Within hybrid DFT (HSE06), LuSc$_{3}$La$_{2}$O$_{9}$ [P3m1] is found to have a ΔH$_{f}$ of -3.51 eV/atom.
Within SevenNet-l3i5 (machine-learned potential), MgB2Se4 [I4/m] (remark: without LO-TO splitting) is found to have a top zone-centre optical mode of 621 cm-1.
Within AM05, BaKSb [P$\bar{6}$2m] is found to have a calculated bandgap of 0.71 eV.
Within DFT-PBEsol, MoP$_{2}$ [Cmc2$_{1}$] (at 12 GPa) is found to have a density of states N(E) averaged over approximately E$_{F}$ ± 0.2 eV of 0.154 states/eV per atom.
Within DFT (r2SCAN), YO$_{2}$ [P4$_{2}$/mnm] is found to have a theoretical density of 4.271 g/cc, a nearest-neighbor distance averaged over all atoms of 2.234 Å, a unit-cell edge length a of 5.141 Å, a c lattice constant of 3.557 Å and a minimum nearest-neighbour distance for Y of 2.234 Å.
Within DFT-PBEsol, Ta$_{2}$BiInO$_{8}$ [I$\bar{4}$] (on the lattice of InBiV2O8) is found to have a calculated E$_{g}$^dir of 2.977 eV.
In$_{2}$ZnGeO$_{6}$ [R3] (-2.4% uniaxial strain along [0001], other dimensions held) was studied in DFT-PBEsol, where its total energy per atom referenced to zero strain equals 4.888 meV/atom and its uniaxial normal stress (compression negative) equals -5.056 GPa.
Within LAK, Ga$_{3}$AlP$_{2}$As$_{2}$ [R3m] is found to have a calculated E$_{g}$^dir of 1.955 eV.
Zr$_{2}$NbTaSe$_{6}$Te$_{2}$ [P3m1] was studied in rVV10, where its ΔH$_{f}$ equals -0.90 eV/atom.
Within DFT-PBEsol, Fe$_{3}$Re$_{5}$ [Cmmm] (remark: without LO-TO splitting) is found to have a top zone-centre optical mode of 238 cm-1.
Within vdW-DF-C09, InSc$_{2}$Se [R$\bar{3}$m] (+3% uniaxial strain along [11-20]) is found to have a density of states N(E) averaged over approximately E$_{F}$ ± 0.2 eV of 0.561 states/eV per atom and a mean Fermi speed of 3.803 10⁵ m/s.
Within hybrid DFT (HSE06), GaRuMg [Amm2] is found to have a cell volume per atom of 14.7 Å³ per atom.
Within SevenNet-l3i5 (machine-learned potential), Ni$_{4}$Pt$_{3}$Co [C2/m] is found to have a polycrystalline shear modulus in the Voigt-Reuss-Hill approximation of 72.37 GPa, a VRH-averaged elastic modulus E of 197.6 GPa, a VRH Poisson's ratio of 0.365, a longitudinal wave velocity of the polycrystalline aggregate of 4.921 km/s, a polycrystalline shear wave velocity of 2.268 km/s and a Debye temperature from elastic constants of 323.8 K.
Within DD-r2SCANH, GaInF$_{6}$ [R$\bar{3}$] is found to have a calculated bandgap of 10.14 eV.
Pb3Zn2S5 [I-4m2] was studied in MACE-MPA-0 (machine-learned potential), where its ΔH$_{f}$ equals -0.46 eV/atom.
Within DFT (r2SCAN), HgCu$_{2}$GeSe$_{3}$Te [Ama2] is found to have a calculated bandgap of 0.00 eV.
Within rMS-RPBEl, Ti$_{3}$Sr$_{2}$O$_{8}$ [C2/m] is found to have an energy at which optical absorption first reaches 10 per micrometre of 3.744 eV, a reflectance R at λ = 589 nm of 15.29 %, an index of refraction at 589 nm of 2.284, an extinction coefficient κ (λ = 589 nm) of 0.000, an index of refraction at 193 nm of 2.531 and an extinction coefficient κ (λ = 193 nm) of 0.993.
GeSe [P63/mmc] (at 1 GPa) was studied in WC, where its density of states N(E) averaged over approximately E$_{F}$ ± 0.2 eV equals 0.159 states/eV per atom and its mean Fermi speed equals 6.437 10⁵ m/s.
Si$_{3}$Se$_{4}$ [C2/m] was studied in DFT-PBEsol, where its ΔH$_{f}$ equals -0.14 eV/atom.
Within HSE06+BSE, Ac$_{2}$ZnO$_{4}$ [I4/mmm] (-0.5% biaxial strain in the (001) plane) is found to have a binding energy of the first direct exciton of 0.364 eV and a refractive index n at 589 nm with electron-hole interaction of 2.102.
Within MACE-MPA-0 (machine-learned potential), MoNbC$_{2}$ [P$\bar{6}$m2] is found to have a bulk modulus B of 369 GPa.
Al$_{5}$Mn$_{2}$Hf [I4/mmm] was studied in SOGGA11, where its total magnetic moment per atom equals 0.00 μ_B/atom.
Ba$_{3}$GeO [Pm$\bar{3}$m] was studied in DFT (r2SCAN), where its ΔH$_{f}$ equals -1.50 eV/atom.
Within SevenNet-0 (machine-learned potential), AlCo$_{2}$Ti$_{2}$ [Immm] is found to have a lowest zone-center optical phonon frequency (negative if imaginary) of 44.07 cm-1.
Within AM05, Ti2FeIr2CoAl2 [P-4m2] is found to have a total magnetic moment per atom of 0.11 μ_B/atom.
Within DFT-PBEsol, Bi$_{2}$LuLi$_{3}$ [P$\bar{3}$m1] is found to have a theoretical density of 7.940 g/cc, a nearest-neighbor distance averaged over all atoms of 2.830 Å, a unit-cell edge length a of 4.576 Å, a c lattice constant of 7.078 Å and an average distance from the Lu site to its 14 nearest neighbors of 3.398 Å.
InGaAl4Sb4P2 [Cm] was studied in DFT (r2SCAN), where its median ħω of optical transitions equals 4.040 eV.
Cs2UO4 [I4/mmm] was studied in LDA+SOC, where its cell volume per atom equals 19.3 Å³ per atom.
Within DFT-PBEsol, CeIrCoSi2 [F222] is found to have a cell volume per atom of 15.7 Å³ per atom.
Within TASK, TaAu$_{3}$S$_{3}$Te [R3m] is found to have an electron band mass of 0.26 m0.
Within DFT (LDA), open-framework Si (Si24) [Cmcm] (+3.38% shear strain between [010] and [100]) is found to have a calculated bandgap of 0.38 eV. As measured, unstrained Si (open-framework Si24, Cmcm) has a band gap of 1.3 eV (quasidirect).
GaAlAu$_{2}$SSe$_{3}$ [P1] was studied in evGW0@r2SCAN, where its calculated E$_{g}$^dir equals 2.777 eV.